compound, system, theory, remark, "log10 of the net rate per site in s⁻¹, ignoring competing reactions (150 °C)", "log10 of the net rate per site in s⁻¹, ignoring competing reactions (250 °C)", "log10 of the net rate per site in s⁻¹, ignoring competing reactions (350 °C)"
clean (0001) facet of Ru, "reaction Hf(NMe2)4 → C8H23HfN4* + H* (by C-H scission; Hf(NMe2)4 = tetrakis(dimethylamido)hafnium) at a full inhibitor layer of CF3C2H4SH (bound by CF3C2H4SH → C3H4SF3* + ½ H2; 5.7 per nm²), 1.57 nm² cell, gas at 10 Pa", transition-state theory on r2SCAN+rVV10, "not checked against measurements; a surface atom is drawn up, over an unknown barrier; from a constrained structure, not a true saddle; the final products' energy is unknown; with estimated vibrations", -61.5, -51.1, -43.9